DFT results

DD-r2SCAN predicts that Nb on Zr's site in monoclinic ZrO2 [P21/c] (in its lowest form at each charge) (remark: not checked against measurements) has a defect relaxation volume in charge state +1 at EF = E_VBM of -5.0 Å^3, a relaxation volume ΔV_rel of the +1 charge state, Fermi energy at the conduction band edge of -4.7 Å^3, a dΔE_f/dε for (001) in-plane biaxial strain (positive in tension), q = +1, εF = 0 at the VBM of 113 meV/% and a strain sensitivity of the charged-state formation energy at the VBM, q = +1, uniaxial tensile stress along [100], signed per unit tensile strain of 66 meV/%.
HSE06 on r2SCAN geometries predicts that an O atom (bonded to 2 In and 1 Zn; to 2 In and 2 Zn without the defect; 2.69 Å from the defect) at interstitial H (charge +1; as a hydroxyl; nearest metals Zn at 2.5 Å, Ga at 2.6 Å, Zn at 2.6 Å, In at 2.6 Å and In at 2.8 Å) in low-density amorphous InGaZnO4 (4.75 g/cm³) (remark: such values missed their lab check; a learned potential made the glass) has a ¹⁷O quadrupolar coupling constant C_Q of 4.96 MHz.
B2GP-PLYP-D3(BJ)//ωB97X-D3(BJ) predicts that the gas-phase dissociative ionization e⁻ + GaMe2(GeH3) → GaMe(GeH3) + CH3⁺ + 2 e⁻ (remark: not checked against measurements) has a 0 K thermochemical limit for the reaction of 12.86 eV.
HSE06 on r2SCAN geometries gives an In atom (bonded to 5 O at 2.09 to 2.26 Å) in amorphous In-Ga-Zn-O (In:Ga:Zn = 3:1:2) (pristine structure from quench run 6) (remark: such values missed their lab check, which had only other elements; a learned potential made the glass) a ¹¹⁵In NMR quadrupolar coupling parameter C_Q of -245 MHz.
DFT-HSE06 predicts that Se on O's site in α-quartz SiO2 [P3221] (charge +1, spin 1/2, about C1 symmetry, nucleus: O with 2 Si at 1.62 to 1.63 Å, 3.25 Å from the atom with the most spin) has an isotropic ¹⁷O hyperfine constant A_iso of -9.87 MHz, an electron–nuclear dipolar coupling constant T for ¹⁷O (A∥ = A_iso + 2T) of -2.74 MHz, a ¹⁷O quadrupolar coupling constant CQ of -5.27 MHz, an asymmetry parameter η of 0.39, a local spin population from Voronoi analysis of 0.023 electrons and a site-projected net spin of s character (PAW sphere) of 0.001 electrons.
HSE06-D3(BJ)//r2SCAN+rVV10 predicts that the reaction C5H7O2* + H2O → Hacac + OH* at a full inhibitor layer of acetylacetone (enol) (bound by Hacac + OH* → C5H7O2* + H2O; 3.1 per nm²) on a-Ta2O5 with a surface OH coverage of 4.7 per nm² (1.27 nm² supercell) (remark: r2SCAN+rVV10 missed its lab check on layers' densities and losses; one patch of a glass that a learned potential made; the slab has a lower form) has a reaction energy before product desorption, relative to the separated reactants of -0.39 eV, an energy of the separated products relative to the separated reactants of 1.01 eV, an overall reaction energy, separated reactants to separated products (annealed surface) of 0.87 eV and a ΔE_des (gaseous product) of 1.40 eV.
ωB97M-V//ωB97X-D3(BJ) gives the gas-phase dissociation HfCl2(OtBu) → HfCl(OtBu) + Cl (remark: not checked against measurements; the spin-orbit correction may lower a closed shell slightly too much) a BDE at 0 K of 5.03 eV.
r2SCAN ΔSCF on r2SCAN+rVV10 geometries predicts that a Cl atom (in Cl3Si; bonded to Si; Cl-Si 2.04 Å) of reacted SiCl4 (split into Cl3Si (on F) and Cl (on Al)) on AlN (0001) face with adsorbed fluorine (F/top-layer Al atomic ratio = 0.75) (areal coverage of 1.00 per square nanometer) (remark: its lab check passed, but had no case like this; the slab has an unscreened polarization field; the slab's own field lowers the top's lines by roughly 0.55 eV against the substrate's; other products may be lower) has a Cl 2p3/2 core-level binding energy (CLBE, from the surface's pre-adsorption vacuum level, aligned to one measured peak) of 207.09 eV.
HSE06 on r2SCAN+rVV10 geometries predicts that gadolinium-doped tetragonal HfO2 (space group P42/nmc) with Gd on 6.25% of its cation sites and compensating vacancies on 1.56% of its O sites (in-plane cell vectors of the polar phase's (001) plane scaled by -1% biaxial strain, own orientation of lowest energy, one special quasi-random Hf30Gd2O63 cell) (remark: not checked against measurements; the tetragonal cell is distorted, and is tetragonal only on average; the atoms moved further after the cell was relaxed, which leaves some stress; 4f levels left out) has a calculated band gap (counting any defect levels) of 6.17 eV.
DFT-r2SCAN predicts that erbium-doped tetragonal ZrO2 (space group P42/nmc) with Er on 18.8% of its cation sites and compensating vacancies on 4.69% of its O sites (fully relaxed, single Zr26Er6O61 SQS) (remark: not checked against measurements; the tetragonal cell is distorted, and is tetragonal only on average; nearer to cubic than to tetragonal) has a one third of the trace of the optical dielectric tensor of 4.85.
r2SCAN+rVV10 on rescaled PBEsol geometries predicts that the A step (close-packed, with a square microfacet) on the (111) surface of Rh [Fm-3m] (unreconstructed, one layer high) (remark: this method missed its lab check; run without spin, though a magnetic state lies lower) has a step energy per unit length relative to that of the close-packed B step (triangular microfacet), as a ratio of 1.10 and a line energy of an isolated step (extrapolated from terraces 6.2 to 13.1 Å wide) of 207.9 meV/Å.
RPBE gives a Cu monomer at a close-packed step on Ta(110) (remark: the same calculation in r2SCAN+rVV10 missed its lab check on metal adatoms) an E_ads(step foot) relative to the gas-phase atom (negative = exothermic) of -3.505 eV.
rev-vdW-DF2 gives an ordered monolayer of the silanetriol C11H26O3Si (O-H* + R-Si(OH)3 → O-Si(OH)2R* + H2O, R = undecyl) on surface-hydroxylated alpha-Al2O3(0001) with bridged OH groups at an areal density of 15.3 nm⁻² (5.11 molecules per square nanometre, with 1 in the computational cell) (remark: this kind of calculation missed its lab check; the silanes aren't cross-linked) a molecular layer thickness, taken as the vertical distance from the uncoated surface's top atom to the layer's top atom, H not counted of 15.9 angstrom.
LAK on r2SCAN geometries predicts that an In atom (bonded to 6 O; 3.97 Å from the defect) at an O vacancy (charge +2; the missing O was bonded to 2 Ga and 1 Zn; nearest metals Zn at 2.0 Å, Ga at 2.2 Å, Ga at 2.3 Å, Ga at 2.5 Å and Ga at 3.3 Å) in amorphous In-Ga-Zn-O (In:Ga:Zn = 2:1:1) (remark: such values missed their lab check, which had only other elements; a learned potential made the glass) has a ¹¹⁵In NMR quadrupolar coupling parameter C_Q of 202 MHz.
ωB97X-D3(BJ) predicts that the gas-phase oxidative addition Ir(MeCp) + H2O → IrH(MeCp)(OH) has a ΔS‡(298 K, 1 bar) relative to separated reactants on the singlet surface of -161.6 J/(mol K) and a ΔE_ZPE (singlet TS minus separated reactants) of -0.8 kJ/mol.
r2SCAN+rVV10 on rescaled rev-vdW-DF2 geometries gives Ru(10-10) with one top-layer Ru atom replaced by As (remark: the same calculation in rev-vdW-DF2 missed its lab check on pure metals) a substitutional impurity formation energy (μ_As set by gaseous AsH3 minus 3/2 H2, μ_Ru by bulk solid Ru) of -2.62 eV and a ΔE_seg (this site minus the equivalent site at 4.6 Å depth) of -2.86 eV.
HSE06 + Boltzmann transport with a constant mean free path predicts that Pd2In3 [P-3m1] (r2SCAN structure) (remark: the same calculation in r2SCAN missed its lab check) has a single-band carrier concentration at 295 K from the absolute value of the mean RH of 2.73 ×10²² cm⁻³ and a Hall mobility per nanometre of carrier mean free path (T = 295 K) of 1.57 cm²/Vs.
PBE0-D3(BJ)//ωB97X-D3(BJ) predicts that the gas-phase dissociative ionization e⁻ + TiCpH2 → TiH2 + Cp⁺ + 2 e⁻ (remark: not checked against measurements) has a 0 K thermochemical limit for the reaction of 12.28 eV.
r2SCAN-D4//ωB97X-D3(BJ) predicts that the gas-phase dissociative ionization e⁻ + MoOClBr → MoOBr + Cl⁺ + 2 e⁻ (remark: not checked against measurements) has a 0 K thermochemical limit for the reaction of 17.49 eV.
LC-ωPBE-D3(BJ)/SMD//B3LYP-D4 predicts that the aqueous cleavage of the Si-F bond of Si(OSiH3)3-F (a cluster model of fluorinated SiO2) by water (helped by NH3) (3 further explicit waters, etchant at 1 mol/L, associative path) (remark: this method missed its lab check) has a ΔG‡(25 °C, largest rise from reactants or any earlier minimum) of 50.4 kJ/mol and a log10 k (Eyring, per bond, k in s⁻¹, 25 °C, 1 M etchant) of 4.0.
r2SCAN + Landauer transport gives the Σ15 (5-12)[11-2] symmetric tilt grain boundary in rock-salt TiN (remark: this method missed its lab check on pure metals' clean boundaries) a resistance-area product of 2.37 fΩ m², a mean electron reflection probability of 74.4 % and a Landauer conductance per unit area of 0.3135 ×10¹⁵ S/m².
PBE0-D3(BJ)//ωB97X-D3(BJ) predicts that the gas-phase ion-pair formation e⁻ + Mo(CO)5(CNMe) → Mo(CO)5⁺ + CNMe⁻ (as loosely held pieces) + e⁻ (CNMe: methyl isocyanide) (remark: not checked against measurements) has a 0 K thermochemical limit for the reaction of 10.55 eV.
DD-PBE0 + transition-state theory with r2SCAN prefactors gives an O vacancy in amorphous In-Ga oxide (In:Ga = 2:1) (180-atom sample no. 6) (remark: a learned potential made the glass; not checked against measurements; corrected for the glass's own relaxation) a log D (base 10, D in cm²/s) for the +2 charge state at 100 °C of -22.9, a log D (base 10, D in cm²/s) for the +2 charge state at 200 °C of -18.3, a log D (base 10, D in cm²/s) for the +2 charge state at 300 °C of -15.3 and a log D (base 10, D in cm²/s) for the +2 charge state at 400 °C of -13.2.
harmonic transition-state theory on optB88-vdW//rev-vdW-DF2 predicts that the elementary step CH3C(CH)CH2* + * → CH3CCH* + CH2* on Cu(111) (remark: the same calculation in rev-vdW-DF2 missed its lab check on barriers) has a log10 kf(200 °C) in s⁻¹ of -2.5, a log10 kf(300 °C) in s⁻¹ of 0.2, a log10 kf(400 °C) in s⁻¹ of 2.2 and a log10 of the reverse rate constant in s⁻¹ at 300 °C, per site at unit coverages of 8.0.